single Al adatom on Al(111) with a 3:1 Al:Ag mixed surface layer
functional: transition-state theory on RPBE with r2SCAN+rVV10's prefactor
remark: not checked against measurements; the added element's arrangement is assumed; the prefactor is assumed, and may be tenfold off
Γex per path for adatom exchange with a surface atom at 25 °C: 2.4e+07 s⁻¹
Γex per path for adatom exchange with a surface atom at 100 °C: 2.7e+08 s⁻¹
Γex per path for adatom exchange with a surface atom at 250 °C: 4.4e+09 s⁻¹
Γex per path for adatom exchange with a surface atom at 400 °C: 2.1e+10 s⁻¹